Computed values

When Ni3Pt2AgGaTe2 (I4mm) is calculated with DFT (r2SCAN), the ρ is 10.42 g/cm³, the cohesion energy is 4.18 eV/atom and the DOS at EF is 0.463 per eV per atom. We ran DD-r2SCANH with spin-orbit coupling on Ag2IF·H2O (P21) and found that its DD-r2SCANH minimum direct gap minus fundamental gap is 0.01 eV. We ran Boltzmann equation in PET-MAD, on a structure that the potential relaxed and DFT didn't on SrCuO2Cl (Cmme) (temperature: 300) and found that its off-diagonal fraction κOD/κL at 300 K (phonon Boltzmann transport, MLFF) is 7 %, its 4-phonon scattering normalised by total scattering for heat-transporting modes at 300 K (phonon Boltzmann equation, MLFF) is 15 % and its phonon mean free path at which the normalized cumulative κL reaches 0.5 (BTE with an MLFF, T = 300 K) is 7.4 nm. When tetragonal calcium iron arsenide (CaFe2As2) (I4/mmm) is calculated with DFT (r2SCAN), the lowest optical phonon frequency is 109 cm⁻¹, the highest zone-centre vibrational wavenumber excluding the longitudinal-optical (LO) shift is 266 cm⁻¹ and the frequency of Ca vibrating in phase with its periodic images is 111 cm⁻¹. When tetragonal LaAc2Bi3Te2 (I4/mmm) (wavelength: 633, thickness: 10) is calculated with DFT-PBEsol, the CIELAB chroma is 5, the solar absorptance αs (flat surface) is 53 %, the T_vis (10 nm film) is 32 % and the photon-energy span of the hyperbolic band is 0.87 eV. When tetragonal Cu2AuNbSe4 (P-42m) is calculated with r2SCAN, of the electrons alone, the index of refraction (n) is 2.694 and the birefringence is 0.045. When monoclinic Er2OS2 (P21/c) is calculated with DFT (r2SCAN), the volume per atom is 19 Å³/atom. We ran hybrid DFT (HSE06) on trigonal NaCaScF6 (P3) and found that its computed electronic band gap is 8.8 eV.